{"compound": "Ga6La(201) surface", "space_group": "P4/mmm", "method": "r2SCAN", "surface energy per unit area [J m⁻²]": 0.7}
{"compound": "N5Sc2YZr2(101) surface", "space_group": "C2/m", "method": "r2SCAN", "surface energy per unit area [J m⁻²]": 1.4}
{"compound": "CaMg4HgSi", "space_group": "P4/mmm", "system": "(112) surface", "method": "r2SCAN", "surface energy per unit area [J m⁻²]": 0.5}
{"compound": "BaSrMgIrO6", "space_group": "F-43m", "system": "(110) surface", "method": "r2SCAN", "surface energy per unit area [J m⁻²]": 1.2}
{"compound": "Sc2Hf3Si3C", "space_group": "P63/mcm", "system": "(10-12) surface", "method": "r2SCAN", "surface energy per unit area [J m⁻²]": 1.8}
{"compound": "B2Ta5W4(010) surface", "space_group": "Cmmm", "method": "r2SCAN", "surface energy per unit area [J m⁻²]": 3.5}
{"compound": "Ni3Ti-type Pt3Zr(10-10) surface", "method": "r2SCAN+rVV10", "surface energy per unit area [J m⁻²]": 2.5}
{"compound": "As6Co3Fe2NaTi3W2(0001) surface", "space_group": "P3m1", "system": "spin-paired calculation", "method": "r2SCAN", "surface energy per unit area [J m⁻²]": 0.6}